DFT results

clean NiSi(010) surface (indexed in Pnma with b as the shortest axis), surface Ni atom (bonded to 4 Si, and to As of the adsorbate; 0.1 Å above the adsorbate-free surface's top heavy atom) beside reacted AsH3 (split into AsH (on Ni and Si) and 2 × H (on Si)), coverage 0.89 per nm² by RPBE ΔSCF on r2SCAN+rVV10 geometries (remark: its lab check passed, but had no case like this; the thin slab distorts; the surface is metastable, as it has a lower form; other products may be lower) -> Ni 2p3/2 core-level shift with respect to the substrate line -0.63 eV